Computed values

When Al4PAsSb2 (P3m1, #156) (on the lattice of Ga4PAsSb2) is calculated with r²SCAN, the softest optical mode frequency at q = 0 (negative if unstable) is 44.53 1/cm.

When GeSi2 (P3m1, #156) (-2.4% biaxial strain in the (11-20) plane) is calculated with GFN1-xTB (tight binding), the softest optical mode frequency at q = 0 (negative if unstable) is 58.54 1/cm.